Computed values

According to PBEsol, monoclinic AgAu2CuS8 (P2) (remark: doubtful: two programs disagree under PBEsol) has a n(589 nm) of 2.712.
At the PBEsol level, full-Heusler Fe2SnTi (remark: doubtful: two programs disagree under PBEsol) shows a n(589 nm) of 3.889, an Im(ñ) at 589 nm of 3.115 and an Im(ñ) at 193 nm of 1.841.
At the SCAN level, cubic Cd2Si (Fm-3m) (remark: doubtful) shows a n(589 nm) of 3.819 and a n(193 nm) of 0.533.
According to PBEsol, orthorhombic Co2LaPt2Si (Cmmm) has a n(589 nm) of 2.695, a n(193 nm) of 1.744 and an Im(ñ) at 193 nm of 1.683.
At the rVV10 level, neutral interstitial Ar in trigonal LiRhSe2 (P-3m1) (36-atom cell) (remark: doubtful) shows a n(589 nm) of 3.541 and an Im(ñ) at 193 nm of 1.610.
According to PBEsol, cubic Cu4Ni3PtSc4Sn4 (P-43m) (remark: doubtful) has a n(589 nm) of 2.972.
According to SCAN, cubic ordered Mg0.75Cd1.25Si (P-43m) (remark: doubtful) has a n(589 nm) of 5.336 and a n(193 nm) of 0.507.
At the r²SCAN level, monoclinic Au3Ga2Pd3Sr2 (C2/m) (remark: doubtful: two programs disagree under PBEsol) shows a n(589 nm) of 1.925 and a n(193 nm) of 1.200.
According to PBEsol, cubic Mo9Ta3W4 (Pm-3m) (remark: doubtful) has a n(589 nm) of 3.331.
At the r²SCAN level, orthorhombic Nb2RuV3 (Cmmm) (remark: doubtful: two programs disagree under PBEsol) shows a n(589 nm) of 3.265 and an Im(ñ) at 589 nm of 4.276.
At the PBEsol level, rock-salt vanadium nitride shows a n(589 nm) of 0.826 and a n(193 nm) of 2.292.
At the r²SCAN level, orthorhombic ordered In0.2Ga0.8Sb (Imm2) (remark: doubtful) shows a n(589 nm) of 4.105 and an Im(ñ) at 589 nm of 1.634.
According to HSE06, Cd8SeTe7 (Pmm2) (remark: doubtful) has a n(589 nm) of 2.897, a n(193 nm) of 2.142 and an Im(ñ) at 193 nm of 1.851.
At the PBEsol level, tetragonal Ag3Ta (P4/mmm) (remark: doubtful: two programs disagree under PBEsol) shows a n(589 nm) of 2.814 and an Im(ñ) at 193 nm of 1.741.
At the HSE06 level, triclinic Ca4GeS2Te3 (P1) (remark: doubtful: two programs disagree under PBEsol) shows a n(589 nm) of 2.757.
According to r²SCAN, monoclinic As2GeSr2 (P21/c) (remark: doubtful) has a n(589 nm) of 3.682.
According to r²SCAN, orthorhombic ordered Rb0.5Cs0.5Au2As0.25P0.75 (C222) (remark: doubtful) has a n(589 nm) of 3.621.
At the r²SCAN level, rhombohedral InMnMoO6Sc (R3) shows a n(589 nm) of 2.074, a n(193 nm) of 2.471 and an Im(ñ) at 193 nm of 1.062.